Simulation summary

Compound, Space group, Theory, Result
La2Ni3ZnGa4, P-4m2, DFT (r2SCAN), unscreened intraband plasma energy 4.15 eV; smallest eigenvalue of the unscreened plasma frequency tensor 3.02 eV; energy of the lowest-lying plasmon 13.34 eV; plasmonic FOM (−Re ε/Im ε) at 633 nm 0.47; α_s (opaque sample) 38 %; visible light transmittance of a 10 nm film 34 %
CaCu2ZnSi, "Imm2, #44", DFT (r2SCAN), unscreened intraband plasma energy 5.72 eV; smallest eigenvalue of the unscreened plasma frequency tensor 4.81 eV; energy of the lowest-lying plasmon 13.88 eV; plasmonic FOM (−Re ε/Im ε) at 633 nm 0.21; α_s (opaque sample) 38 %; visible light transmittance of a 10 nm film 25 %
CuGaAl2, "Cmcm, #63", DFT (r2SCAN), unscreened intraband plasma energy 8.36 eV; smallest eigenvalue of the unscreened plasma frequency tensor 7.18 eV; energy of the lowest-lying plasmon 14.93 eV; plasmonic FOM (−Re ε/Im ε) at 633 nm 0.95; α_s (opaque sample) 19 %; visible light transmittance of a 10 nm film 10 %
YPd3Zn2, P6/mmm, DFT (r2SCAN), unscreened intraband plasma energy 4.98 eV; smallest eigenvalue of the unscreened plasma frequency tensor 3.67 eV; energy of the lowest-lying plasmon 7.82 eV; plasmonic FOM (−Re ε/Im ε) at 633 nm 0.28; α_s (opaque sample) 34 %; visible light transmittance of a 10 nm film 26 %
Ca2Pt2Sn3, "C2/m, #12", DFT (r2SCAN), unscreened intraband plasma energy 4.54 eV; smallest eigenvalue of the unscreened plasma frequency tensor 4.05 eV; energy of the lowest-lying plasmon 12.83 eV; plasmonic FOM (−Re ε/Im ε) at 633 nm 0.35; α_s (opaque sample) 40 %; visible light transmittance of a 10 nm film 29 %
Ce2IrIn8, "P4/mmm, #123", DFT (r2SCAN), unscreened intraband plasma energy 3.37 eV; smallest eigenvalue of the unscreened plasma frequency tensor 2.18 eV; plasmonic FOM (−Re ε/Im ε) at 633 nm 0.23; α_s (opaque sample) 38 %; visible light transmittance of a 10 nm film 22 %; average imaginary part of the interband relative permittivity (800–2500 nm) 42
Zr6CoNi, "Amm2, #38", DFT (r2SCAN), unscreened intraband plasma energy 2.49 eV; smallest eigenvalue of the unscreened plasma frequency tensor 1.91 eV; energy of the lowest-lying plasmon 16.27 eV; plasmonic FOM (−Re ε/Im ε) at 633 nm 0.11; α_s (opaque sample) 37 %; visible light transmittance of a 10 nm film 18 %
Ca4Ag2AuZn, R-3m, DFT (r2SCAN), unscreened intraband plasma energy 5.35 eV; smallest eigenvalue of the unscreened plasma frequency tensor 5.17 eV; energy of the lowest-lying plasmon 7.01 eV; plasmonic FOM (−Re ε/Im ε) at 633 nm 0.71; α_s (opaque sample) 29 %; visible light transmittance of a 10 nm film 51 %
Ba4AuSb2, "R-3m, #166", r2SCAN+rVV10, unscreened intraband plasma energy 1.83 eV; smallest eigenvalue of the unscreened plasma frequency tensor 1.77 eV; energy of the lowest-lying plasmon 9.20 eV; α_s (opaque sample) 66 %; visible light transmittance of a 10 nm film 38 %; bandwidth of hyperbolic dispersion 0.00 eV
LaNi2Bi2, "P4/nmm, #129", DFT (r2SCAN), unscreened intraband plasma energy 3.64 eV; smallest eigenvalue of the unscreened plasma frequency tensor 3.02 eV; energy of the lowest-lying plasmon 13.70 eV; α_s (opaque sample) 46 %; visible light transmittance of a 10 nm film 30 %; bandwidth of hyperbolic dispersion 0.00 eV
Pd4Cu3As, "I4/mmm, #139", DFT (r2SCAN), unscreened intraband plasma energy 5.15 eV; smallest eigenvalue of the unscreened plasma frequency tensor 4.53 eV; plasmonic FOM (−Re ε/Im ε) at 633 nm 0.36; α_s (opaque sample) 37 %; visible light transmittance of a 10 nm film 25 %; bandwidth of hyperbolic dispersion 0.00 eV
Y3NiAl5, P-62m, DFT (r2SCAN), unscreened intraband plasma energy 3.04 eV; smallest eigenvalue of the unscreened plasma frequency tensor 2.69 eV; energy of the lowest-lying plasmon 14.33 eV; plasmonic FOM (−Re ε/Im ε) at 633 nm 0.02; α_s (opaque sample) 45 %; visible light transmittance of a 10 nm film 23 %
ScZr5Al6, "Immm, #71", DFT (r2SCAN), unscreened intraband plasma energy 4.03 eV; smallest eigenvalue of the unscreened plasma frequency tensor 3.66 eV; energy of the lowest-lying plasmon 16.03 eV; α_s (opaque sample) 44 %; visible light transmittance of a 10 nm film 27 %; bandwidth of hyperbolic dispersion 0.00 eV
FePt5Ag2, I4/mmm, DFT (r2SCAN), unscreened intraband plasma energy 4.46 eV; smallest eigenvalue of the unscreened plasma frequency tensor 3.89 eV; plasmonic FOM (−Re ε/Im ε) at 633 nm 0.44; α_s (opaque sample) 31 %; visible light transmittance of a 10 nm film 16 %; bandwidth of hyperbolic dispersion 0.00 eV
LaY2Ni4In2, C2/m, DFT (r2SCAN), unscreened intraband plasma energy 3.10 eV; smallest eigenvalue of the unscreened plasma frequency tensor 2.33 eV; energy of the lowest-lying plasmon 12.53 eV; plasmonic FOM (−Re ε/Im ε) at 633 nm 0.15; α_s (opaque sample) 41 %; visible light transmittance of a 10 nm film 28 %
TiNi6Pd, "P4/mmm, #123", DFT (r2SCAN), unscreened intraband plasma energy 4.26 eV; smallest eigenvalue of the unscreened plasma frequency tensor 4.09 eV; plasmonic FOM (−Re ε/Im ε) at 633 nm 0.34; α_s (opaque sample) 32 %; visible light transmittance of a 10 nm film 14 %; bandwidth of hyperbolic dispersion 0.00 eV
Sc2MgIn3, "Cmmm, #65", DFT (r2SCAN), unscreened intraband plasma energy 3.82 eV; smallest eigenvalue of the unscreened plasma frequency tensor 2.72 eV; energy of the lowest-lying plasmon 12.51 eV; α_s (opaque sample) 41 %; visible light transmittance of a 10 nm film 19 %; bandwidth of hyperbolic dispersion 0.00 eV
La2RhZn3, "Pmm2, #25", DFT (r2SCAN), unscreened intraband plasma energy 3.64 eV; smallest eigenvalue of the unscreened plasma frequency tensor 3.47 eV; energy of the lowest-lying plasmon 11.81 eV; plasmonic FOM (−Re ε/Im ε) at 633 nm 0.62; α_s (opaque sample) 34 %; visible light transmittance of a 10 nm film 32 %
Mg5NiCu4, P4/mmm, DFT (r2SCAN), unscreened intraband plasma energy 7.45 eV; smallest eigenvalue of the unscreened plasma frequency tensor 7.15 eV; energy of the lowest-lying plasmon 13.73 eV; plasmonic FOM (−Re ε/Im ε) at 633 nm 0.76; α_s (opaque sample) 21 %; visible light transmittance of a 10 nm film 23 %
La2Ni4AgSi3, "P-4m2, #115", DFT (r2SCAN), unscreened intraband plasma energy 4.01 eV; smallest eigenvalue of the unscreened plasma frequency tensor 2.84 eV; energy of the lowest-lying plasmon 14.36 eV; α_s (opaque sample) 43 %; visible light transmittance of a 10 nm film 29 %; bandwidth of hyperbolic dispersion 0.00 eV
TiMoN2, "P4/mmm, #123", DFT (r2SCAN), unscreened intraband plasma energy 6.18 eV; smallest eigenvalue of the unscreened plasma frequency tensor 6.03 eV; energy of the lowest-lying plasmon 12.61 eV; plasmonic FOM (−Re ε/Im ε) at 633 nm 1.3; α_s (opaque sample) 25 %; visible light transmittance of a 10 nm film 32 %
Y6Zn2In, Immm, DFT (r2SCAN), unscreened intraband plasma energy 1.58 eV; smallest eigenvalue of the unscreened plasma frequency tensor 1.26 eV; energy of the lowest-lying plasmon 12.41 eV; plasmonic FOM (−Re ε/Im ε) at 633 nm 0.46; α_s (opaque sample) 43 %; visible light transmittance of a 10 nm film 37 %
CaCu3Zn2, "Cmcm, #63", DFT (r2SCAN), unscreened intraband plasma energy 5.07 eV; smallest eigenvalue of the unscreened plasma frequency tensor 3.74 eV; energy of the lowest-lying plasmon 11.08 eV; plasmonic FOM (−Re ε/Im ε) at 633 nm 1.1; α_s (opaque sample) 26 %; visible light transmittance of a 10 nm film 31 %
Sr3La2Pt4Zn2, P-3m1, r2SCAN+rVV10, unscreened intraband plasma energy 2.81 eV; smallest eigenvalue of the unscreened plasma frequency tensor 2.17 eV; energy of the lowest-lying plasmon 10.70 eV; plasmonic FOM (−Re ε/Im ε) at 633 nm 0.33; α_s (opaque sample) 44 %; visible light transmittance of a 10 nm film 39 %
Sr5Ca2Sn3N2, Cmmm, DFT (r2SCAN), unscreened intraband plasma energy 1.64 eV; smallest eigenvalue of the unscreened plasma frequency tensor 0.58 eV; energy of the lowest-lying plasmon 7.40 eV; α_s (opaque sample) 63 %; visible light transmittance of a 10 nm film 39 %; bandwidth of hyperbolic dispersion 0.00 eV
LaY5In6, "Immm, #71", DFT (r2SCAN), unscreened intraband plasma energy 3.35 eV; smallest eigenvalue of the unscreened plasma frequency tensor 3.10 eV; energy of the lowest-lying plasmon 12.29 eV; plasmonic FOM (−Re ε/Im ε) at 633 nm 0.16; α_s (opaque sample) 39 %; visible light transmittance of a 10 nm film 18 %
MgZrIn6, "P4/mmm, #123", DFT (r2SCAN), unscreened intraband plasma energy 5.12 eV; smallest eigenvalue of the unscreened plasma frequency tensor 5.02 eV; energy of the lowest-lying plasmon 12.14 eV; plasmonic FOM (−Re ε/Im ε) at 633 nm 0.61; α_s (opaque sample) 26 %; visible light transmittance of a 10 nm film 15 %
Sc2Pd6Pt, "Fmmm, #69", DFT (r2SCAN), unscreened intraband plasma energy 4.54 eV; smallest eigenvalue of the unscreened plasma frequency tensor 4.15 eV; energy of the lowest-lying plasmon 8.82 eV; α_s (opaque sample) 42 %; visible light transmittance of a 10 nm film 19 %; bandwidth of hyperbolic dispersion 0.00 eV
YNb2Pd9, "I4/mmm, #139", DFT (r2SCAN), unscreened intraband plasma energy 3.70 eV; smallest eigenvalue of the unscreened plasma frequency tensor 2.80 eV; energy of the lowest-lying plasmon 9.56 eV; α_s (opaque sample) 44 %; visible light transmittance of a 10 nm film 14 %; bandwidth of hyperbolic dispersion 0.00 eV
NiPd4Zn3, P4/mmm, DFT (r2SCAN), unscreened intraband plasma energy 4.66 eV; smallest eigenvalue of the unscreened plasma frequency tensor 4.46 eV; plasmonic FOM (−Re ε/Im ε) at 633 nm 0.28; α_s (opaque sample) 37 %; visible light transmittance of a 10 nm film 25 %; bandwidth of hyperbolic dispersion 0.00 eV
HfGa2Ge, I4/mmm, DFT (r2SCAN), unscreened intraband plasma energy 6.51 eV; smallest eigenvalue of the unscreened plasma frequency tensor 6.29 eV; energy of the lowest-lying plasmon 16.43 eV; plasmonic FOM (−Re ε/Im ε) at 633 nm 0.01; α_s (opaque sample) 34 %; visible light transmittance of a 10 nm film 12 %
LaSb, "P4/mmm, #123", r2SCAN+rVV10, unscreened intraband plasma energy 3.58 eV; smallest eigenvalue of the unscreened plasma frequency tensor 2.33 eV; energy of the lowest-lying plasmon 9.94 eV; α_s (opaque sample) 49 %; visible light transmittance of a 10 nm film 26 %; bandwidth of hyperbolic dispersion 0.27 eV